Computed values

Al4 As8 Ge1 Hg2 Si1 in C2, monoclinic by r²SCAN+rVV10 => binding energy of a hydrogen-like donor 7.1 meV, orbital radius of a hydrogen-like donor 72.7 Å, static permittivity that screens a point charge 13.9
CaSiTe3 in R-3 by r²SCAN+rVV10 => net moment 0.00 μB per atom
Pt2Ge5 in C2/c, (30-1) surface by r²SCAN => work function 4.52 eV
O17 Ti9 in P-1, triclinic by r²SCAN => energy of formation -3.30 eV per atom
Ce3 La6 N10 in R-3m, rhombohedral by r²SCAN => net moment 0.00 μB per atom
Al7 Pt1 Rh1 Ti1 in I4mm, tetragonal by r²SCAN => volume 16.3 Å³ per atom
Al3 Cs1 Ge1 Ir4 in P4/nmm, tetragonal by r²SCAN+rVV10 => energy of formation -0.77 eV per atom
MgZnSe2 in P-4m2 by HSE => theoretical band gap 2.90 eV